DFT results

LDA predicts that 4H-SiC (P63mc) has a formation energy of -0.26 eV per atom. Experiment gives it a formation enthalpy of -66.6 kJ/mol, or -0.345 eV/atom (4H).
r2SCAN predicts that rhombohedral Lu3InAl4O12 (R3) has a formation energy of -3.34 eV per atom.
PBE predicts that monoclinic ordered CuIn0.25Ga0.25Al0.5O2 (P2/m) has a formation energy of -1.60 eV per atom.
PBE+D3 gives orthorhombic Ag2Se (P212121) (remark: doubtful: it includes the strain energy of another functional's geometry) a formation energy of -0.07 eV per atom. Measurements on it find a formation enthalpy of -0.1301 eV/atom.
PBE predicts that cubic ordered Ba0.25Sr0.75 (Fm-3m) has a formation energy of 0.01 eV per atom.
PBE gives cubic Cu3Ni (Pm-3m) a formation energy of 0.03 eV per atom.
PBEsol predicts that orthorhombic GaAl2AsSb2 (Imm2) has a formation energy of -0.19 eV per atom.
PBEsol predicts that AlIn2NP2 (Pm) has a formation energy of -0.23 eV per atom.